Simulation summary

Task: estimate the DFT (LDA) result for a (010) slab of silver(II,III) oxide (P2_1/c) (13.8 Å film).
Answer: work function 6.47 eV

Q: What does DFT (LDA) give for a (101) film of SrNi2As2 (about 8 Å thick (on the ordered crystal's own axes), with Sb for the outermost As)?
A: The work function is 4.63 eV.

Q: What does DFT (PBE) give for a neutral Nb vacancy in a sheet of NbS2 (36-atom cell)?
A: The work function is 5.56 eV.

Task: estimate the DFT (LDA) result for a (010) slab of Ta2NbCN2 (Amm2) (18.5 Å film).
Answer: work function 4.48 eV

In the lab, Se (grey, P3121) shows a work function of 5.9 eV.
Q: What does DFT (PBEsol) give for a (110) slab of selenium (Pbam) (14.5 Å film)?
A: The work function is 4.94 eV.

Task: estimate the DFT (r2SCAN) result for the (0001) surface of TaGe2 (P6222) (13.6 Å film).
Answer: work function 4.45 eV

Task: estimate the rev-vdW-DF2 result for a sheet of RuFeBr6 (R3) (2 layers).
Answer: work function 6.10 eV

Q: What does DFT (PBEsol) give for a (010) slab of niobium diantimonide (C2/m) (7.2 Å film)?
A: The work function is 4.47 eV.

Q: What does DFT (PBEsol) give for a (100) slab of Ti5VN6 (C2/m) (6.3 Å film)?
A: The work function is 2.92 eV.

Q: What does DFT (LDA) give for the (11-20) surface of NiCuSb2 (P-3m1) (6.1 Å film)?
A: The work function is 4.87 eV.

Measurements on InSb (F-43m) find a work function of 4.62 eV.
Q: What does PBEsol+D3(BJ) give for a (100) slab of β-tin-type indium antimonide (8.7 Å film)?
A: The work function is 4.39 eV.

Task: estimate the vdW-DF-cx result for a (100) slab of Y2Pd2Pb (P4/mbm) (3.9 Å film).
Answer: work function 3.22 eV

Q: What does LAK give for a sheet of ordered W0.5Mo0.5STe (Cm) (2 layers)?
A: The work function is 2.98 eV.

Task: estimate the DFT (PBE) result for a (110) film of NiZn (about 12 Å thick).
Answer: work function 4.48 eV

Task: estimate the DFT (PBEsol) result for a (111) film of copper (about 10 Å thick).
Answer: work function 4.92 eV

Task: estimate the DFT (PBEsol) result for a (100) slab of Li2Sn5 (P4/mbm) (15.2 Å film).
Answer: work function 3.79 eV

Q: What does DFT (PBE) give for a (110) slab of TiCrH (Amm2) (5.0 Å film) (remark: doubtful)?
A: The work function is 3.56 eV.

Task: estimate the DFT (r2SCAN) result for a (100) slab of Zr2Au (I4/mmm) (5.0 Å film).
Answer: work function 3.61 eV

Q: What does DFT (PBE) give for a (11-20) slab of TaSiC2 (R3m) (9.6 Å film)?
A: The work function is 3.77 eV.

Task: estimate the DFT (LDA) result for a (100) slab of WCrSi4 (Cmmm) (8.9 Å film) (remark: doubtful).
Answer: work function 4.57 eV

Q: What does DFT (LDA) give for a (100) slab of CoNi2Si6 (Immm) (3.8 Å film)?
A: The work function is 4.91 eV.

Q: What does rev-vdW-DF2 give for a sheet of TiCrS4 (P2/m) (2 layers)?
A: The work function is 6.15 eV.

Experiment gives the (001) surface of Au (Fm-3m) a work function of 5.47 eV (fcc, single crystal, (001) face).
Q: What does DFT (PBE) give for a (001) slab of face-centered cubic gold (6.1 Å film)?
A: The work function is 5.25 eV.

Q: What does DFT (PBE) give for a (001) film of VPt2 (about 13 Å thick)?
A: The work function is 5.21 eV.

Q: What does DFT (LDA) give for a (010) film of Sc2In3AlN6 (about 10 Å thick (on the ordered crystal's own axes), with P for the outermost N)?
A: The work function is 4.85 eV.

Task: estimate the DFT (LDA) result for a (010) slab of ordered TiNiGe0.5Si0.5 (P2_1/m) (7.3 Å film).
Answer: work function 4.50 eV

Q: What does DFT (LDA) give for a (11-20) slab of NiAs-type chromium antimonide (P6_3/mmc) (6.0 Å film)?
A: The work function is 4.50 eV.

Task: estimate the DFT (PBE) result for a (001) slab of rock salt yttrium bismuthide (9.5 Å film).
Answer: work function 3.79 eV

Q: What does PBE+D3 give for the (100) surface of epsilon-Ag3Sn (Pmmn) (11.9 Å film)?
A: The work function is 4.44 eV.

Task: estimate the DFT (LDA) result for a (0001) film of Mn3Ir (about 8 Å thick, with Al for the outermost Mn).
Answer: work function 4.72 eV

Q: What does DFT (PBEsol) give for a (100) slab of Au3In (Pmmn) (9.4 Å film)?
A: The work function is 4.92 eV.

Q: What does DFT (PBE) give for the (11-20) surface of PtAs (P63/mmc) (3.9 Å film)?
A: The work function is 4.27 eV.